DFT results

C30H26N12S2 (P-1) was studied in r2SCAN+rVV10 shifted to the HSE06 gap, where its refractive index in the long-wavelength limit equals 1.96, its ε_∞ equals 3.84, its real refractive index (589 nm) equals 1.98, its long-wavelength birefringence equals 0.572, its optical anisotropy Δn (589 nm) equals 0.725 and its E_onset (direct absorption, α = 1/μm) equals 1.17 eV.